DFT results

Ni1 Pd1 Si2 (No. 11), (010) slab, thickness t = 6.8 Å by GGA-PBEsol -> γ_surf 1.8 J/m^2
In1 Sb1, (110) slab, thickness t = 14.1 Å by HSEsol -> EA 4.1 eV [experimental value: electron affinity = 4.59 eV (single crystal, (110) face, photoelectric threshold minus gap)]
Ag1 Al1 Li2 (No. 216), neutral Ag on the Al site, 32-atom host supercell by LDA -> D(E) averaged from about 0.4 eV below to about 0.4 eV above EF 0.325 states/eV per atom
scheelite-type AgReO₄, (001) slab, thickness t = 11.6 Å by HSEsol -> ionization potential (IP) 8.7 eV
Nb1 P1 S4 (No. 82), (100) slab, thickness t = 8.4 Å by r²SCAN (remark: doubtful: the cells may differ in a second way, such as a distortion that only some of them made, so their differences needn't come from the stated change) -> ionization potential (IP) 6.3 eV
Ca4Bi2O (I4/mmm) by r²SCAN -> electron effective mass m* 0.24 m_0
CdAl2SnO6 (P-3m1), neutral Li interstitial, 30-atom cell, from the pure elements by r2SCAN+D3(BJ) -> formation energy E_f -2.4 eV
Ge3 Si1 Sn2 (No. 8), (010) slab, 8.4 Å film with H-terminated surfaces by GGA-PBE -> calculated band gap 1.0 eV
Al6 Cu1 (No. 12), (100) slab, thickness t = 11.2 Å by LDA -> D(E) averaged from about 0.2 eV below to about 0.2 eV above EF 0.391 states/eV per atom
Br1 Cl1 N2 Ti2 (No. 25), sheet, 3 layers thick by LDA (remark: doubtful) -> ionization potential (IP) 5.7 eV
Al2 In2 N1 Sb3 (No. 35) by TPSS -> average volume per atom 26 Å³ per atom
InTe, sheet by HSE03 -> EA 3.8 eV
Ge2 S5 Sc2 (No. 164) by rev-vdW-DF2 -> formation energy from the elements -1.3 eV/atom
C1 Mo1 V1 (No. 119) by GGA-PBEsol -> average volume per atom 12 Å³ per atom
Ge1 Pt2 Si1 (No. 26), (010) slab, thickness t = 12.2 Å by GGA-PBE -> D(E) averaged from about 0.2 eV below to about 0.2 eV above EF 0.449 states/eV per atom
Ag1 Co1 Sb2 Y2 (No. 160) by PET-MAD-S 1.6 (machine-learned potential) -> average volume per atom 23 Å³ per atom
C2 Mo1 Si1 (No. 186), substitutional Nb impurity at the Mo site, Nb doping level: 12.5% by WC -> D(E) averaged from about 0.4 eV below to about 0.4 eV above EF 0.422 states/eV per atom
rutile MnF2 (P42/mnm), (001) surface, 9.9 Å film by GGA-PBEsol (remark: not the ground state) -> ⟨dNN⟩ 2.022 Å, film thickness (nucleus to nucleus) 8.141 Å, separation of the closest pair of atoms 1.920 Å
Pb1 Se1 Sn1 Te1 (No. 160), (112̄0) slab, thickness t = 6.6 Å by GGA-PBE -> ionization potential (IP) 4.4 eV
N5 Sc4 Y1 (No. 139), neutral Y vacancy, 50-atom cell, chemical potentials of the pure elements by GGA-PBEsol -> formation energy E_f 8.7 eV
A15 Nb₃Sn, substitutional As impurity at the Sn site, substituted fraction x = 1/8 by PET-MAD-S 1.6 (machine-learned potential) -> substitution energy -0.8 eV
Ge2 Sn1 (No. 156), neutral Ge on the Sn site (site 2 of 2), Sn-rich case, periodic cell with 24 atoms by PET-OMAD-S (machine-learned potential) -> formation energy E_f -0.1 eV
GaAl2PAs2 (I-4m2), (100) surface, 4.0 Å film by HSE06@PBE -> EA 3.4 eV
umangite (Cu₃Se₂), (100) slab, thickness t = 9.4 Å by r2SCAN+D3(BJ) -> workfunction 5.6 eV